Computed values

Compound; Space group; Theory; Average volume per atom [Å^3/atom]
tetragonal TlNdTe4; P4/nbm; HSE06+D3; 32
Ca5Pd2; C2/c; r2SCAN; 30
tetragonal CeNiB4; I4/mmm; r2SCAN+rVV10; 10
orthorhombic PbTi2O6; Pbcn; r2SCAN; 11
monoclinic Ti3Te4; C2/m; r2SCAN+rVV10; 25
rhombohedral ZnHfO3; R-3c; HSE06; 12
orthorhombic Ti5Ge; Cmmm; r2SCAN; 17
GdTh5; Cmmm; r2SCAN; 32